DFT results

compound  system  method  remark  result
the reaction Si2H6* → 2 SiH3* on Ru(0001) precovered with 5.9 O per nm²  1.02 nm² cell  RPBE//rev-vdW-DF2  not checked against measurements; an adsorbate has partly split; it may split as it lands  reaction energy (each species adsorbed separately) -0.15 eV
Mo(110) clean surface  reaction TiCl2* → TiCl* + Cl* (further dissociation; following TiCl4 → TiCl3* + Cl* and then TiCl3* → TiCl2* + Cl*; the grafted Ti is bonded to four Mo of the surface), periodic surface cell, 1.12 nm²  RPBE//r²SCAN+rVV10  not checked against measurements; the initial surface has a lower form  reaction energy 0.03 eV; reaction energy (to the product, at the best site found) -0.03 eV
Cl loss from SiCl2I2* to give SiClI2* and Cl* on Si-terminated C49-TiSi2(021) (a axis shortest, b axis longest)  -  RPBE//rev-vdW-DF2  not checked against measurements; the surface itself rearranges; an adsorbate has partly split  reaction energy (each species adsorbed separately) -0.63 eV
amorphous Si3N4 with 4.3 F and 4.3 NH per nm²  reaction F* + MoCl5 → Cl* + MoFCl4, 1.16 nm² cell  HSE06-D3(BJ)//r²SCAN+rVV10  not checked against measurements; its edge-sharing tetrahedra may be unusually reactive; one patch of a glass that a learned potential made; the slab has a lower form  reaction energy (from the separated reactants to the adsorbed products) -0.27 eV; reaction energy (from the separated reactants to the separated products) 0.42 eV; desorption energy of the gaseous product 0.69 eV
amorphous SiO2 surface with 1.4 free OH/nm²  etch step (*O)3Si(OH) + HF(g) → (*O)3SiF + H2O(g) (HF replacing OH), four-coordinate Si site, Si-O = 1.62/1.64/1.64/1.66 Å in the initial state, 1.62 Å bond dissociates, 1.45 nm² periodic cell  HSE06-D3(BJ)//r²SCAN+rVV10 with a ωB97M-V cluster correction  not checked against measurements; one patch of a glass that a learned potential made; one site of one small amorphous model; other bonds change too; the surface is metastable, as it has a lower form  reaction energy (from the separated reactants to the separated products) -0.39 eV; reaction energy (from the separated reactants to the adsorbed products, before desorption) -0.72 eV; desorption energy of the gaseous product 0.33 eV
CH2CO(a) → CH2C(a) + O(a) on the Ir(111) facet  -  r²SCAN+rVV10//rev-vdW-DF2  not checked against measurements  reaction energy (each species adsorbed separately) -0.27 eV
hydrogen-passivated (2×1) reconstruction of the silicon (001) surface, outside the reaction site  reaction SiH3* + H* → SiH2* + H2(g) (elimination from an adsorbed fragment; the group's H leaves with the other site's H, and its Si atom bonds to that site) at neighbouring atoms of two dimers in one row (Ge-SiH3 and Ge-H), periodic surface cell, 2.36 nm²  HSE06-D3(BJ)//r²SCAN+rVV10 with a CCSD(T) cluster correction  not checked against measurements  reaction energy (to the separated products) 1.14 eV; reaction energy (to the adsorbed products, before desorption) 1.08 eV; desorption energy of the gaseous product 0.06 eV
TiO2 glass  reaction Ti-O + H2O → Ti-OH + H-O of one molecule with one Ti-O bond, single typical site: bond length 1.77 Å, Ti under attack with 6 O neighbors, departing O with 2 Ti neighbors and a bond angle of 155°  rev-vdW-DF2 on r²SCAN+rVV10 geometries  the same calculation in r2SCAN+rVV10 missed its lab check on reaction energies; a learned potential made the glass; other bonds change too; the search is unsure in glasses with a metal; the attacked bond doesn't fully break  reaction energy (from the free gas and the empty glass, negative if favourable) 0.64 eV
hydroxylated monoclinic ZrO2(-111), with 4.5 bridging OH per nm²  reaction [C2H5O]* + HfCl4 → Cl* + [C2H5O]HfCl3* at a full inhibitor layer of ethanol (bound by EtOH + OH* → C2H5O* + H2O; 4.5 per nm²), 1.33 nm² cell  rev-vdW-DF2//r²SCAN+rVV10  not checked against measurements; in the adsorbed product the ligand only bridges to the surface; other bonds change too  reaction energy (from the separated reactants to the adsorbed products) -2.10 eV
Rh(111) whose terrace holds 4.0 Br atoms per nm²  etch step *RhBr + *Br → RhBr2(g) (the Rh is an adatom, and takes Br from the terrace), 0.99 nm^2 surface supercell  RPBE//r²SCAN+rVV10  not checked against measurements; another form of the site takes a further ligand with no barrier; its electronic state is in doubt; r2SCAN+rVV10's magnetism here may be an artefact  reaction energy (to the adsorbed products, before desorption) -0.35 eV; reaction energy (to the adsorbed product in its lowest form found) -0.51 eV
RhCl3* + H* → RhCl2* + HCl* step on the (110) surface of RhAl with mixed Al/Rh termination  -  rev-vdW-DF2  this method puts whole depositions too far uphill  reaction energy (each species adsorbed separately) 0.59 eV
clean Cu(111) surface  reaction SiMe2(nBu)(NMe2) → SiMe2(nBu)* + NMe2* (SiMe2(nBu)(NMe2) = butyl(dimethylamino)dimethylsilane), simulation cell cross-section 1.48 nm²  r²SCAN+rVV10  not checked against measurements  reaction energy (from the separated reactants to the adsorbed products) -0.80 eV